Computed values

r2SCAN + SOC run on magnesium manganese telluride MgMnTe4 (P2_1/c, monoclinic) finished: magnetocrystalline anisotropy constant = 0.18 MJ/m³, magnetocrystalline anisotropy (MCA) = 0.19 meV per magnetic atom
r²SCAN run on Li10B14O25Cl2 (F23, cubic) finished: m*_pol (electron) = 6.6 m_0